Calculated properties

CsVSe₃ (cesium vanadium selenide) [C222₁, no. 20], (110) surface, 19.4 Å film / PBEsol / surface energy: 0.1 J/m²
intermetallic Ti₅Ru₈Al₃ [P2/m, no. 10], neutral Ti monovacancy (V_Ti) (next to 1 Al, 8 Ru and 5 Ti), 32-atom cell / HSE06 / density of states within about 0.4 eV of the Fermi level: 0.408 states/eV per atom
KNa₂NiO₂ (potassium sodium nickel oxide) [I4/mmm, no. 139] / HISS / net moment: 0.2 μB per atom
intermetallic Mg₃Y₃Au₂Cu [P6̄2m, no. 189] / SCAN+rVV10 / density of states within about 0.2 eV of the Fermi level: 0.742 states/eV per atom
CuO2Br, (11-20) film, about 9 Å thick (on the ordered crystal's own axes), with Ni for the outermost Cu / r2SCAN / density of states within about 0.2 eV of the Fermi level: 0.498 states/eV per atom / spin polarisation near the Fermi level: -6.01 % / largest spin moment on one atom: 1.251 μB
In₃BiSe (indium bismuth selenide) [P2₁/m, no. 11], (100) surface, 13.0 Å film / PET-MAD-S 1.6 (machine-learned potential) / surface energy: 0.5 J/m²
Al₈RuFe₃Ni₄La₄ [I4̄2m, no. 121] / PBEsol (remark: doubtful: the cell and its end members may not have kept one structure) / energy of mixing from LaNiRuAl2 and LaNiFeAl2 in the P4/nmm structure: 2.529 meV/atom
Bi₄MoWO₁₂ (bismuth molybdenum tungsten oxide) [C2, no. 5] / LDA / hole mass (harmonic mean over directions): 2.598 m_e
MnS₂ (manganese sulfide) [R3̄m, no. 166], 2D sheet, 4 layers / HSE06 / ionization potential: 6.0 eV
Zr₂Ta₃Ge₄ (zirconium tantalum germanide) [P2₁/c, no. 14], (100) surface, 13.0 Å film / HSE06 / theoretical band gap: 0.0 eV
intermetallic Ca₂PdAl₃ [R3̄m, no. 166], In atom occupying an Al lattice site (In_Al), 1 in 12 / AM05 / density of states within about 0.4 eV of the Fermi level: 0.490 states/eV per atom
Ti5Ga11 [P4mm] / PBEsol / density of states within about 0.4 eV of the Fermi level: 0.407 states/eV per atom
Ta₅Ti₃C₈ (tantalum titanium carbide) [C222, no. 21], Nb atom occupying a Ti lattice site (Nb_Ti) (site 2 of 2), 1 in 6 / PBEsol / substitution energy: 0.8 eV
Hf₂Ta₃Nb₂C₇ (hafnium tantalum niobium carbide) [I4mm, no. 107] / r2SCAN / lattice constant a: 3.193 Å / lattice constant c: 31.60 Å
intermetallic MgWRh₂ (110) [P4/mmm, no. 123], 10.1 Å film / HISS (remark: doubtful: it includes the strain energy of another functional's geometry) / surface energy: 2.1 J/m²
intermetallic Ba₂Au₃Zn₄Sn [C222, no. 21] / r2SCAN / lattice constant a: 6.537 Å / lattice constant b: 6.558 Å / lattice constant c: 10.84 Å